* InMgCuTe₃ in I-42d, #122, temperature: 300: Boltzmann equation in the hybrid HSE06 mean lattice thermal conductivity in HSE06 at 300 K 5.4 W/(m K), lattice thermal conductivity in its worst direction at 300 K by the Boltzmann equation in HSE06 4.56 W/(m K), ratio of the best direction's lattice thermal conductivity to the worst's at 300 K by the Boltzmann equation in HSE06 1.28, mean width of the phonons, as a share of their frequency, at 300 K by the Boltzmann equation in HSE06 1.38 %, share of the lattice thermal conductivity that is tunnelling between modes at 300 K by the Boltzmann equation in HSE06 5.79 %
* MgZn4Te5 in I-4, temperature: 300: Boltzmann equation in the hybrid HSE06 mean lattice thermal conductivity in HSE06 at 300 K 14.01 W/(m K), lattice thermal conductivity in its worst direction at 300 K by the Boltzmann equation in HSE06 13.97 W/(m K), ratio of the best direction's lattice thermal conductivity to the worst's at 300 K by the Boltzmann equation in HSE06 1.01, mean width of the phonons, as a share of their frequency, at 300 K by the Boltzmann equation in HSE06 1.00 %, share of the lattice thermal conductivity that is tunnelling between modes at 300 K by the Boltzmann equation in HSE06 1.00 %
* Gd₂AsO₅ in P-1, #2, temperature: 300: Boltzmann equation in the hybrid HSE06 (remark: without scattering by spins) mean lattice thermal conductivity in HSE06 at 300 K 1.83 W/(m K), lattice thermal conductivity in its worst direction at 300 K by the Boltzmann equation in HSE06 1.39 W/(m K), ratio of the best direction's lattice thermal conductivity to the worst's at 300 K by the Boltzmann equation in HSE06 1.66
* BiInTe in P-3m1, temperature: 300: Boltzmann equation in the hybrid HSE06+D3 (remark: without scattering by electrons) mean lattice thermal conductivity in HSE06 at 300 K 2.65 W/(m K), lattice thermal conductivity in its worst direction at 300 K by the Boltzmann equation in HSE06 1.25 W/(m K), ratio of the best direction's lattice thermal conductivity to the worst's at 300 K by the Boltzmann equation in HSE06 2.67